Simulation summary

Formula; Symmetry; Theory; Absorption cross section per unit volume of a small sphere in water from 400 to 700 nm [μm²/μm³]; Absorption cross section per unit volume of a small sphere in water from 700 to 1350 nm [μm²/μm³]
AuCuLa₂; Pmn2₁; r²SCAN; 26; 4.7
BaNi₂P₄; Fddd; r²SCAN; 14; 7.3
YV6Sn2Ge4; P6/mmm; r²SCAN; 13; 5.5
Ge₄IrPt₂; C2/m; r²SCAN; 13; 3.9
1T-CNb₂S₂; -; r²SCAN+rVV10; 11; 11
Ag₄CuPd₄; I4/mmm; r²SCAN; 22; 5.8
FeNbTa; I4mm; r²SCAN; 10; 3.4
AlGaMg₄; Amm2; r²SCAN; 5.3; 1.9
hcp elemental magnesium; -; r²SCAN; 4.1; 0.87
Ca₂Ge₃Pt₄Ta; P4̄m2; r²SCAN; 15; 6.9
Ni2Al; Pnma; r²SCAN; 25; 6.1
Ag₂BaSr; Amm2; r²SCAN; 42; 8.3
Ag₅Ga₃; P4̄m2; r²SCAN; 12; 2.2
Hf₂NiPd₃; P4mm; r²SCAN; 12; 8.1
AgAl; R3̄m; r²SCAN; 8.0; 2.1
Ca2InBi5; Cmmm; r²SCAN+rVV10; 16; 2.4
Au₃CaSn; P4/nmm; r²SCAN; 26; 4.2
AuIrNi₂; P4/mmm; r²SCAN; 13; 2.6
CoCuGe; P4/nmm; r²SCAN; 16; 3.8
BPt₆Sn₂; C2/m; r²SCAN; 12; 4.3
AgMg₆Pt₅; P2/m; r²SCAN; 19; 4.2
Pd5Au2Te; I4/mmm; r²SCAN; 18; 4.3
CoLaO₆Ru; P312; r²SCAN+U; 12; 3.1
GaOSc₄; Cmcm; r²SCAN; 17; 5.5